Calculated properties

1. orthorhombic Ba8Sr2Zn (Immm, No. 71): r²SCAN occupation n_5p per Ba atom 6.0, centre of gravity of the occupied Ba 5p states with respect to the Fermi energy -14.76 eV, occupation n_3d per Zn atom 10, centre of gravity of the occupied Zn 3d states with respect to the Fermi energy -7.31 eV
2. rhombohedral Ca3Ni6PdB2 (R-3m, No. 166): r²SCAN occupation n_3d per Ni atom 8.9, centre of gravity of the occupied Ni 3d states with respect to the Fermi energy -2.03 eV, occupation n_4d per Pd atom 9.5, centre of gravity of the occupied Pd 4d states with respect to the Fermi energy -3.26 eV, occupation n_2p per B atom 2.8, centre of gravity of the occupied B 2p states with respect to the Fermi energy -4.32 eV
3. tetragonal Ba2Rh4InSb3 (P-4m2, No. 115): r²SCAN occupation n_5p per Ba atom 6.0, centre of gravity of the occupied Ba 5p states with respect to the Fermi energy -13.31 eV, occupation n_4d per Rh atom 8.6, centre of gravity of the occupied Rh 4d states with respect to the Fermi energy -2.29 eV, occupation n_5s per In atom 1.3, centre of gravity of the occupied In 5s states with respect to the Fermi energy -5.76 eV
4. tetragonal VCuZn6 (P4/mmm, No. 123): r²SCAN occupation n_3d per V atom 4.3, centre of gravity of the occupied V 3d states with respect to the Fermi energy -1.49 eV, occupation n_3d per Cu atom 9.8, centre of gravity of the occupied Cu 3d states with respect to the Fermi energy -3.53 eV, occupation n_3d per Zn atom 10, centre of gravity of the occupied Zn 3d states with respect to the Fermi energy -7.76 eV
5. rhombohedral TlSmTe2 (R-3m, No. 166): r2SCAN+rVV10 occupation n_6s per Tl atom 1.9, occupied Tl 6s band centre relative to the VBM -5.36 eV, occupation n_6p per Tl atom 1.0, occupation n_5d per Sm atom 1.9, occupation n_5s per Te atom 1.7, occupied Te 5s band centre relative to the VBM -11.16 eV
6. triclinic MgCrV(PO4)2(OH)2 (P-1, No. 2): r2SCAN+U occupation n_3d per Cr atom 4.1, occupied Cr 3d band centre relative to the VBM -3.19 eV, occupation n_3d per V atom 3.0, occupied V 3d band centre relative to the VBM -2.09 eV, occupation n_1s per H atom 0.3, occupied H 1s band centre relative to the VBM -7.24 eV
7. Y2Ni4ZnSn3 (P-4m2): r²SCAN occupation n_4d per Y atom 2.1, centre of gravity of the occupied Y 4d states with respect to the Fermi energy -2.27 eV, occupation n_3d per Ni atom 9.0, centre of gravity of the occupied Ni 3d states with respect to the Fermi energy -1.74 eV, occupation n_3d per Zn atom 10, centre of gravity of the occupied Zn 3d states with respect to the Fermi energy -7.19 eV
8. orthorhombic Al4Sb2O9 (Pbam, No. 55): r²SCAN occupation n_2p per O atom 5.1, occupied O 2p band centre relative to the VBM -3.29 eV
9. orthorhombic VIrSi (Pnma, No. 62): r²SCAN occupation n_3d per V atom 3.9, centre of gravity of the occupied V 3d states with respect to the Fermi energy -1.79 eV, occupation n_5d per Ir atom 8.1, centre of gravity of the occupied Ir 5d states with respect to the Fermi energy -3.91 eV, occupation n_3p per Si atom 3.0, centre of gravity of the occupied Si 3p states with respect to the Fermi energy -4.57 eV
10. tetragonal LaNiSb2 (P4/nmm, No. 129): r²SCAN occupation n_5s per Sb atom 1.6, centre of gravity of the occupied Sb 5s states with respect to the Fermi energy -9.49 eV, occupation n_5p per Sb atom 3.5, centre of gravity of the occupied Sb 5p states with respect to the Fermi energy -2.93 eV
11. monoclinic C13H9N7O8S2Zn (C2/c, No. 15): r2SCAN+rVV10 occupation n_3d per Zn atom 10, occupied Zn 3d band centre relative to the VBM -4.81 eV, occupation n_2p per C atom 2.5, occupied C 2p band centre relative to the VBM -5.31 eV, occupation n_2p per O atom 4.5, occupied O 2p band centre relative to the VBM -3.54 eV
12. cubic NbCrMnGa (F-43m, No. 216): r²SCAN occupation n_4d per Nb atom 4.4, centre of gravity of the occupied Nb 4d states with respect to the Fermi energy -2.53 eV, occupation n_3d per Cr atom 5.1, centre of gravity of the occupied Cr 3d states with respect to the Fermi energy -2.20 eV, occupation n_3d per Mn atom 5.9, centre of gravity of the occupied Mn 3d states with respect to the Fermi energy -1.69 eV
13. monoclinic Ca2IrGe2 (C2/m, No. 12): r²SCAN occupation n_5d per Ir atom 8.3, centre of gravity of the occupied Ir 5d states with respect to the Fermi energy -2.77 eV, occupation n_4s per Ge atom 1.6, centre of gravity of the occupied Ge 4s states with respect to the Fermi energy -8.64 eV, occupation n_4p per Ge atom 3.4, centre of gravity of the occupied Ge 4p states with respect to the Fermi energy -2.71 eV
14. Ta3VB8 (P6/mmm): r²SCAN occupation n_5d per Ta atom 3.9, centre of gravity of the occupied Ta 5d states with respect to the Fermi energy -5.06 eV, occupation n_3d per V atom 3.9, centre of gravity of the occupied V 3d states with respect to the Fermi energy -3.32 eV, occupation n_2p per B atom 2.5, centre of gravity of the occupied B 2p states with respect to the Fermi energy -6.71 eV
15. triclinic C30H32N6NiO4P2S4 (P-1, No. 2): r2SCAN+rVV10 occupation n_2p per C atom 2.7, occupied C 2p band centre relative to the VBM -5.90 eV, occupation n_3p per P atom 1.7, occupied P 3p band centre relative to the VBM -5.88 eV, occupation n_2p per O atom 4.4, occupied O 2p band centre relative to the VBM -5.43 eV
16. trigonal BaSrPt2Ga2 (P-3m1, No. 164): r²SCAN occupation n_5p per Ba atom 5.9, centre of gravity of the occupied Ba 5p states with respect to the Fermi energy -13.79 eV, occupation n_5d per Pt atom 9.2, centre of gravity of the occupied Pt 5d states with respect to the Fermi energy -3.24 eV, occupation n_4s per Ga atom 1.5, centre of gravity of the occupied Ga 4s states with respect to the Fermi energy -6.43 eV